Computed values

Calculations on a tin-on-aluminum substitution (12-fold site) in Al6 Co5 in #12 (substituted fraction x = 1/18) with HSE06 hybrid DFT yield a ΔE_sub of 1.2 eV.
With r²SCAN+D3(BJ), we obtain for a gallium-on-zinc substitution (site 2 of 4) in ordered ZnS0.75Se0.25 in #26 (substituted fraction x = 1/16) (remark: doubtful: it includes the strain energy of another functional's geometry) a ΔE_sub of 1.8 eV.
With DFT (PBEsol), we obtain for a bismuth-on-tellurium substitution (site 2 of 3) in Cd2 Mg3 Te6 Zn1 in #115 (substituted fraction x = 1/24) (remark: doubtful) a ΔE_sub of 2.1 eV.
With r2SCAN meta-GGA, we obtain for a lanthanum-on-barium substitution (site 2 of 2) in Ba3 Nb2 O9 Sc1 in #164 (substituted fraction x = 1/6) (remark: doubtful: it includes the strain energy of another functional's geometry) a ΔE_sub of 0.2 eV.
Calculations on a nickel-on-copper substitution in CuAu-ordered copper aluminium diselenide in #115 (substituted fraction x = 1/8) with PET-OMat-S+D3(BJ) (machine-learned potential) yield a ΔE_sub of 0.2 eV.
With r2SCAN meta-GGA, we obtain for Cd substituting for Sn in Cu4ZnSn in F-43m (1 in 4) (remark: doubtful) a ΔE_sub of 0.2 eV.
Calculations on a sodium-on-tin substitution in Sr2SnO4 (strontium orthostannate) in #138 (substituted fraction x = 1/4) with AM05 (remark: doubtful: it includes the strain energy of another functional's geometry) yield a ΔE_sub of 7.0 eV.
Calculations on V substituting for W in TaW2Mo2 in R-3m (1 in 14) with HSE06 hybrid DFT yield a ΔE_sub of -0.2 eV.
Calculations on a scandium-on-hafnium substitution (6-fold site) in Ga2 Hf5 Ir1 in #69 (substituted fraction x = 1/20) with r2SCAN meta-GGA yield a ΔE_sub of 0.0 eV.
With r2SCAN meta-GGA, we obtain for an antimony-on-germanium substitution in stannite copper cadmium germanium selenide (substituted fraction x = 1/4) a ΔE_sub of 1.1 eV.
With r²SCAN+D3(BJ), we obtain for an indium-on-tin substitution (site 1 of 2) in Se10 Sn2 Ti1 Zr2 in #156 (substituted fraction x = 1/6) a ΔE_sub of 0.3 eV.
Calculations on an oxygen-on-nitrogen substitution (site 3 of 4) in ordered Y3Sc0.5In0.5N4 in #10 (substituted fraction x = 1/16) with HSE06 hybrid DFT yield a ΔE_sub of -2.9 eV.